Calculations on a Pd adatom on Al(100) with r²SCAN+rVV10 (remark: this method missed its lab check on metal adatoms; the adatom is partly embedded, or the surface buckles under it) yield an adsorption energy from the free atom (negative if bound) of -5.427 eV.

With r²SCAN+rVV10, we obtain for a single Ag adatom on Au(111) under 3% of biaxial tension (remark: this method missed its lab check on metal adatoms) an adsorption energy from the free atom (negative if bound) of -2.654 eV.

With HSE06+D3(BJ)//r²SCAN+rVV10, we obtain for a lone In atom adsorbed on Cl-covered Si(100)-2×1 (two Cl per dimer, one on each Si atom) (remark: the same calculation in r2SCAN+rVV10 missed its lab check on metal adatoms; may depend on the cell and k-mesh) an adsorption energy from the free atom (negative if bound) of -1.805 eV.

With r²SCAN+rVV10, we obtain for a V adatom on Ta(110) (remark: this method missed its lab check on metal adatoms) an adsorption energy from the free atom (negative if bound) of -4.447 eV.